formula & space group & method & result & expt. \\
\hline
rhombohedral Ir₇Ni₂Sr₃ & R3̄m, rhombohedral & r2SCAN & average net Bader charge per Sr atom 1.35 e; average net Bader charge per Ni atom 0.14 e; average net Bader charge per Ir atom -0.62 e & - \\
tetragonal Ga₄MgY₅ & P4/mmm, tetragonal & r2SCAN & spectral extent of optical hyperbolicity 0.00 eV; avg. Im ε_inter for λ from 800 to 2500 nm 31 & - \\
C12H24MnN10O10 & P-1 & r2SCAN+rVV10 & enthalpy of formation -0.52 eV per atom & - \\
orthorhombic O₅OsRb₃ & Cmcm, orthorhombic & r2SCAN & electron effective mass me* along the c direction 2.2 m0; electron effective mass along the a axis 2.2 m0; electron effective mass me* along the b direction 8.9 m0 & - \\
orthorhombic B₃GeO₇Rb & Pna2₁, orthorhombic & r2SCAN & single-crystal elastic constant C44 32.9 GPa; single-crystal elastic constant C55 10.5 GPa; single-crystal elastic constant C66 28.4 GPa & - \\
hexagonal zinc telluride & P6₃mc, hexagonal & r2SCAN+rVV10 shifted to the HSE06 gap & n(0) 2.72; ε∞ 7.41; real part of the complex refractive index at 589 nm 2.99; static electronic birefringence 0.005; optical anisotropy Δn (589 nm) 0.001; threshold energy for direct absorption of 1 per micrometer 2.37 eV & ZnTe (cubic, F-43m): refractive index 2.684 (at 10000 nm); ZnTe (zincblende, F-43m): electronic permittivity 7.3 \\
Cs2Cd2Te2S & C2/m & r2SCAN+rVV10 & single-crystal elastic constant C44 15.8 GPa; single-crystal elastic constant C55 5.8 GPa; single-crystal elastic constant C66 9.6 GPa; single-crystal elastic constant C15 1.1 GPa; single-crystal elastic constant C25 1.1 GPa; single-crystal elastic constant C35 -0.1 GPa & - \\
hexagonal MgSc₆Y & P6̄m2, hexagonal & r2SCAN & ε1 at 633 nm -1.6; imaginary part of the dielectric function at 633 nm 18 & - \\
Mn3Fe3Te2O16 & P1 & r2SCAN+U & net spin moment 0.38 μB per atom & - \\
orthorhombic GaIn₂PdPt₂Zr₃ & Amm2, orthorhombic & r2SCAN & bulk modulus B0 149 GPa & - \\
monoclinic BaP₂S₆ & C2/c, monoclinic & r2SCAN+rVV10 & electric field gradient (EFG) Vzz at barium nuclei 4.80 ×10²¹ V/m²; EFG asymmetry (Ba) 0.18; magnitude of the Ba quadrupole coupling constant 27.4 MHz; highest nuclear quadrupole resonance frequency of barium 13.8 MHz; electric field gradient (EFG) Vzz at phosphorus nuclei -4.16 ×10²¹ V/m²; EFG asymmetry (P) 0.67 & - \\
trigonal AcBaP₂Pd₂ & P3̄m1, trigonal & r2SCAN & electric field gradient (EFG) Vzz at barium nuclei -10.0 ×10²¹ V/m²; EFG asymmetry (Ba) 0.00; magnitude of the Ba quadrupole coupling constant 57.1 MHz; highest nuclear quadrupole resonance frequency of barium 28.6 MHz; electric field gradient (EFG) Vzz at actinium nuclei -8.80 ×10²¹ V/m²; EFG asymmetry (Ac) 0.00 & - \\
monoclinic Mg₂O₈SnTa₂ & C2/c, monoclinic & r2SCAN with spin–orbit coupling & valence-band spin splitting 0.00 meV; spin-splitting parameter α of the valence band 0.00 eV Å; conduction band spin-splitting energy 0.00 meV; conduction-band spin-splitting coefficient α 0.00 eV Å & - \\
BaCuMg2S4 & Cmcm & r2SCAN & shear modulus μ 27.1 GPa; Young's modulus E 71.3 GPa; Poisson coefficient 0.31; density ρ 3.79 g cm⁻³; inverse volume compressibility 62.7 GPa; universal anisotropic index 0.47 & - \\
tetragonal Ag₁₂GaZn₃ & P4/mmm, tetragonal & r2SCAN & minimum Ag–Ag interatomic distance 2.85 Å; NN Ag–Zn separation 2.85 Å; NN Ag–Ga separation 2.86 Å & - \\
triclinic Ag₂Ga₅Zn₂ & P1̄, triclinic & r2SCAN & cell volume per atom 17.3 A^3/atom & - \\
rhombohedral ordered ZrAs₀.₅P₀.₅ & R3m, rhombohedral & r2SCAN & enthalpy of formation -1.45 eV per atom & - \\
hexagonal ErInZn & P6₃/mmc, hexagonal & r2SCAN & perceptual lightness L* 72; a* value 7; CIELAB b* -2; C*ab 7 & - \\
orthorhombic Cs₂NaP₂Sc & Ibam, orthorhombic & r2SCAN+rVV10 & magnitude of the Na quadrupole coupling constant 2.83 MHz; highest nuclear quadrupole resonance frequency of sodium 1.63 MHz; electric field gradient (EFG) Vzz at scandium nuclei -3.13 ×10²¹ V/m²; EFG asymmetry (Sc) 0.43; magnitude of the Sc quadrupole coupling constant 16.7 MHz; highest nuclear quadrupole resonance frequency of scandium 3.50 MHz & - \\
tetragonal CuF₇Rb₃ & P4/mbm, tetragonal & HSE06 & calculated band gap 0.57 eV & - \\
MnNiPtCu & F-43m & r2SCAN & enthalpy of formation -0.27 eV per atom & - \\
rhombohedral Cs₂F₁₂KSc₃ & R3̄m, rhombohedral & r2SCAN & magnitude of the K quadrupole coupling constant 4.08 MHz; highest nuclear quadrupole resonance frequency of potassium 2.04 MHz; electric field gradient (EFG) Vzz at scandium nuclei -5.22 ×10²¹ V/m²; EFG asymmetry (Sc) 0.15; magnitude of the Sc quadrupole coupling constant 27.8 MHz; highest nuclear quadrupole resonance frequency of scandium 5.94 MHz & - \\
RaMn2F6 & P-31m & r2SCAN+U shifted to the HSE06 gap & n(0) 1.47; ε∞ 2.17; real part of the complex refractive index at 589 nm 1.48; static electronic birefringence 0.003; optical anisotropy Δn (589 nm) 0.003; Abbe coefficient 77 & - \\
monoclinic Br₆CaIr & C2/m, monoclinic & r2SCAN+rVV10 & electron density-of-states effective mass 3.5 m0; conduction-band effective DOS at 300 K 1.6e+20 cm⁻³; energy difference from the first conduction band to the next with the same spin 1.85 eV; opposite-spin CB edge relative to the overall CB minimum 1.72 eV; effective mass (holes) 4.4 m0; hole density-of-states effective mass 3.7 m0 & - \\